| Crystal | Symmetry | System | Theory | Result |
|---|---|---|---|---|
| Sc2ZrTe4 | C2/m | - | DFT (PBEsol) | ρ_el-ph (T = 300 K, lowest-resistivity direction) 53.93 micro-ohm cm; resistivity anisotropy ρ_max/ρ_min 1.27; phonon-limited electrical resistivity at 77 K from the Ziman formula 10.89 micro-ohm cm; temperature coefficient of the phonon-limited resistivity at 300 K 0.355 % per K; Drude relaxation time at 300 K 21.1 fs; Drude plasma frequency ω_p from PBEsol 1.96 eV |
| FeCo4Ni7 | P4/mmm | - | DFT (PBEsol) | ρ_el-ph (T = 300 K, lowest-resistivity direction) 2.01 micro-ohm cm; average phonon-limited current spin polarization 94 %; magnitude of the mean spin polarization P of the phonon-limited conductivity 94 %; highest spin polarisation of the phonon-limited conductivity along any direction 97 % |
| Zr3AlC | P4/mbm | spin-orbit: if heavy | DFT (r2SCAN) | ρ_el-ph (T = 300 K, lowest-resistivity direction) 35.85 micro-ohm cm; resistivity anisotropy ρ_max/ρ_min 1.09; Ziman resistivity ρ_e-ph at T = 77 K (r²SCAN plus SOC correction, if any) 5.64 micro-ohm cm; (1/ρ)(dρ/dT) of the phonon-limited resistivity at 300 K in r2SCAN with any SOC correction 0.381 % per K; Drude relaxation time at 300 K (r2SCAN, with any spin-orbit correction) 14.1 fs; plasma frequency ω_p (r²SCAN, with any spin-orbit correction) 3.02 eV |
| CdIn5O8 | F-43m | - | DFT (PBEsol) | ρ_el-ph (T = 300 K, lowest-resistivity direction) 33.54 micro-ohm cm; resistivity anisotropy ρ_max/ρ_min 1.00; phonon-limited electrical resistivity at 77 K from the Ziman formula 1.82 micro-ohm cm; temperature coefficient of the phonon-limited resistivity at 300 K 0.456 % per K; Drude relaxation time at 300 K 17.8 fs; Drude plasma frequency ω_p from PBEsol 2.87 eV |